Calculated properties

Ca3Cr2Ti3O12 in Ia-3d by r2SCAN+U -> Ca-projected mean phonon frequency 212 cm⁻¹, Cr-projected mean phonon frequency 306 cm⁻¹, Ti-projected mean phonon frequency 380 cm⁻¹, O-projected mean phonon frequency 435 cm⁻¹
Cd2Mn3O8 in C2/m by r2SCAN+U -> Cd-projected mean phonon frequency 134 cm⁻¹, Mn-projected mean phonon frequency 342 cm⁻¹, O-projected mean phonon frequency 468 cm⁻¹